With r2SCAN+rVV10, we obtain for the reaction O-H* + HfCp(NMe2)3 → O-Hf(C5H5)(NMe2)2* + HNMe2 (HfCp(NMe2)3 = (cyclopentadienyl)tris(dimethylamido)hafnium) on m-HfO$_2$($\bar{1}$11) with surface hydroxyls present as bridging OH (2.3 nm⁻²) and terminal OH (2.3 nm⁻²) (supercell area of 1.31 nm²) a d$_{TS}$(H–N) of the bond formed in the reaction of 1.49 Å, a d$_{TS}$(Hf–O) of the bond formed in the reaction of 2.28 Å, an O–H separation at the saddle point for the bond that breaks of 1.08 Å, a Hf–N separation at the saddle point for the bond that breaks of 2.19 Å, a lower bound on the imaginary frequency along the reaction coordinate at the transition state of 120 cm-1 and a ZPE correction to the transition-state energy, relative to the separated reactants of -0.02 eV.